DFT results

Compound & Symmetry & Case & Theory & Result \\
\hline
ZrSnF₆(0 1 1) surface & P2/c & outermost layer F (out of ZrF), subsurface F, F, Zr (out of ZrF) and SnF & r2SCAN+rVV10 & surface energy per unit area 0.44 J/m^2 \\
Ca₆AgAu₂ & Immm & - & r2SCAN & theoretical E_g^SOC 0.00 eV \\
ScPd2Sn2 & Pmmn & (001) surface, ending in ScSn over Pd and Pd and, on the other side, ending in Pd over 2 Sn & r2SCAN & averaged surface energy E_surf 1.07 J/m^2; average isotropic surface stress (positive = tensile) 1.9 N/m \\
IGZO & P2/m & Hᵢ-F_{O}, ordered alloy & HSE06 & complex binding energy (p-type limit, E_F = E_v, energy released on pairing) -0.09 eV; complex binding energy (E_F = E_v + E_g/2, energy released on pairing) -0.09 eV; complex binding energy (n-type limit, E_F = E_c, energy released on pairing) -0.09 eV; complex binding energy (neutral pair from neutral constituents, energy released on pairing) -0.09 eV \\